RuPdAl$_{2}$ (space group P4/mmm)
functional: WC
remark: doubtful: it includes the strain energy of another functional's geometry
excess enthalpy over a mechanical mixture of Pm$\bar{3}$m PdAl and Pm$\bar{3}$m RuAl: -86.34 meV atom⁻¹